Calculated properties

Formula	Space group	Case	Method	Remark	Result	measured
trigonal MoHfC	P3m1	nitrogen-for-carbon substitution, sublattice concentration 1/9	RPBE	-	density of states within about 0.4 eV of the Fermi energy 0.553 states/eV per atom	-
trigonal Zn₂Cd₄SSe₅	P3m1	neutral cadmium vacancy (site 3 of 4), 36-atom supercell	AM05	doubtful: the moment doesn't fit the electron count, so bands are partly filled on this k-mesh	total spin magnetic moment of the cell 0.643 Bohr magnetons; largest local spin magnetic moment μ_spin 0.066 Bohr magnetons	-
wurtzite AlAs(101̄0) slab	P6₃mc	3.5 Å thick film	PBE	-	ionization potential 5.62 eV	AlAs (F-43m): ionisation energy 6 eV
1T-SnS₂	-	sheet, number of layers: 4	HSE06@PBE	-	ionization potential 7.19 eV	SnS2 (P-3m1): ionisation energy 6.44 eV (single crystal, 300 K, slight surface contamination, possible band bending, XPS)
rhombohedral Ga₄InAs₅	R3m	mercury-for-gallium substitution (site 1 of 4), sublattice concentration 1/16	r2SCAN+D4	doubtful	total spin magnetic moment of the cell 0.481 Bohr magnetons; largest local spin magnetic moment μ_spin 0.045 Bohr magnetons	-
half-Heusler NiScSb(1 1 0) slab	-	19.2 Å thick film	PBEsol	-	E_vac − E_CBM 3.82 eV	-
AlIn3Ga4Sb8	Cm	-	MACE-MPA-0 (machine-learned potential)	-	ΔHf -0.14 eV atom⁻¹	-
tetragonal Tl₂SbBi	P4/mmm	-	PBEsol	-	cell parameter a 4.666 Å; c 5.371 Å	-